First-principles data

At the MACE-MPA-0 (machine-learned potential) level, LiBa4Bi3O12 (Im-3m) (+2% uniaxial strain along [111], other dimensions held) shows an energy difference ΔE with respect to the unstrained lattice of 2.780 meV atom⁻¹ and a uniaxial normal stress (compression negative) of 2.717 GPa.
At the mTASK level, PtNi2Pb4 (R-3m) shows a density of states within about 0.2 eV of the Fermi energy of 0.416 states/eV per atom.
At the r2SCAN meta-GGA level, Mg<sub>6</sub>PbO<sub>8</sub> (No. 225) shows a cell volume per atom of 10.6 Å^3/atom.
According to r2SCAN meta-GGA, Pt5Cu (Cmmm) has a cell volume per atom of 14.8 Å^3/atom.
According to HSE06 hybrid DFT, Y<sub>2</sub>AuMg (No. 225) ((111) in-plane biaxial strain of -2%) has a calculated VBM–CBM gap of 0.00 eV.
At the HSE06+D3 level, ZrPtS<sub>4</sub> (No. 13) shows a volumetric mass density of 5.324 g/cm3 and a mean nearest-neighbour (NN) spacing of 2.417 Å.
At the HISS level, C10H8Cl2F2N2Pt (P-1) shows a calculated smallest direct gap of 4.316 eV.
At the DFT (PBEsol) level, ordered Ta<sub>1.5</sub>Nb<sub>0.5</sub>O<sub>3</sub> (No. 2) (-1.2% uniaxial strain parallel to [100]) shows an average electron effective mass of 1.54 mₑ.